DFT results

Q: What does rev-vdW-DF2 give for the reaction CO* → C* + O* on Al-terminated RuAl(100) precovered with 11.2 CO per nm² (in-plane cell area 1.07 nm²) (remark: not checked against measurements; an adsorbed state may be short-lived; the layer rearranges into a higher form than its reference, and a lower one may exist)?
A: The reaction energy for separately adsorbed reactants and products is 0.56 eV.

Q: What does transition-state theory on r2SCAN+rVV10 give for the etch step *Zr + *OH + HF(g) + H2O(g) → *Zr-F + H2O(g) + H2O(g) (HF turning OH into H2O, with H2O as the proton's relay) on hydroxylated m-ZrO2(001) with 7.5 bridging OH per nm² (simulation cell of 1.07 nm²) (remark: not checked against measurements; the barrier may be largely the molecule's release from another site; the products lie above the transition state)?
A: The common logarithm of the rate coefficient in s⁻¹ for crossing the barrier from the adsorbed state at 25 °C is 4.8, the common logarithm of the rate coefficient in s⁻¹ for crossing the barrier from the adsorbed state at 250 °C is 8.4 and the common logarithm of the rate coefficient in s⁻¹ for crossing the barrier from the adsorbed state at 600 °C is 10.3.

Q: What does ωB97M-V/SMD//B3LYP-D4 with 12 explicit outer waters give for aqueous [Zn(C4H13N3)(H2O)3]²⁺ (octahedral, singlet, ligand bound by 3 amine N; ligand, in any protonation state: diethylenetriamine)?
A: The total IAO charge on the outer water molecules is 0.37 e.

Task: estimate the optB88-vdW//rev-vdW-DF2 result for (CH3)2NNH2 adsorbed on Ru(0001) precovered with 1.3 PhEt per nm² (1.59 nm² cell, PhEt: ethylbenzene) (remark: the same calculation in rev-vdW-DF2 missed its lab check on clean surfaces; the clean surface's cell may differ in width).
Answer: adsorption energy relative to that on the clean surface (positive = destabilized) 0.35 eV